With hybrid DFT (HSE06), we obtain for wurtzite AlN:Y with 8.33% cation substitution and Y columns running along the c axis (Al$_{44}$Y$_4$N$_{48}$ periodic cell, no epitaxial constraint, relaxed lattice) a static permittivity perpendicular to c (at fixed strain) of 8.45 and a static permittivity along c (at fixed strain) of 9.89.
Calculations on iron substituting for silicon in β-silicon nitride (charge 0, spin 2, about Cs symmetry, nucleus: Fe with 4 N at 1.81 to 1.86 Å, part of the defect and with the most spin) with DD-PBE0 on HSE06 geometries (remark: the ground state is unsure) yield a net spin on the atom (in its Voronoi cell) of 3.501 electrons.